Task: estimate the r2SCAN meta-GGA result for CdSrOS in P6₃mc, no. 186.
Answer: heat of formation -1.91 eV/atom

Q: What does our DFT code (PBEsol) give for Si: the Si(001) surface with 2 P, 1 Si and 1 H added, structure 83387a?
A: The energy relative to the initial configuration is -2.81 eV.

Task: estimate the VASP (PBE) result for dilute Sn in Cu (390 °C, −0.3 GPa) (remark: positive pressure is hydrostatic tension).
Answer: solute–vacancy binding energy 0.397 eV, solute-induced relaxation volume 11.8 Å3, Ea for solute diffusion 1.53 eV and common logarithm of the diffusion constant of the solute in cm²/sec -13.63

Task: estimate the r2SCAN meta-GGA result for MgNaSbO₄ in P1̄, no. 2.
Answer: heat of formation -2.08 eV/atom